Computed values

BaCoO2 (P3121) by r2SCAN+U -> volumetric mass density 5.63 g/cm3
Ni3Pt7 (C2/m) by DFT (r2SCAN) -> volumetric mass density 18.15 g/cm3, decomposition energy ΔE_d (compound minus competing phases) 22 meV per atom, cohesive energy (E_coh) 5.47 eV/atom, N(E_F) 0.99 per eV per atom
half-Heusler ZrNiGe (F-43m) by DFT (r2SCAN) -> volumetric mass density 7.36 g/cm3, decomposition energy ΔE_d (compound minus competing phases) -96 meV per atom, cohesive energy (E_coh) 5.60 eV/atom
In3O4 (Fd-3m) by DFT (r2SCAN) -> volumetric mass density 6.82 g/cm3, decomposition energy ΔE_d (compound minus competing phases) 117 meV per atom, cohesive energy (E_coh) 4.30 eV/atom, N(E_F) 0.19 per eV per atom